the reaction Mo(cyclo[CCHCHCHCH])* → Mo* + cyclo[CCHCHCHCH]* on Mo(111); rev-vdW-DF2 (remark: the saddle has no imaginary mode on a rigid slab); transition-state Mo–C bond length for the bond being broken: 2.76 angstrom; net Bader charge on the adsorbate in the activated complex: -1.12 e; ΔE_ZPE‡ for the forward reaction: -0.03 eV